Ba2SrCaTi4O12 (I4/mmm)
functional: MACE-MPA-0 (machine-learned potential)
remark: doubtful: the cell and its end members may not have kept one structure
energy of mixing from BaSrTi2O6 and BaCaTi2O6 in the P4/mmm structure: 0.725 meV/atom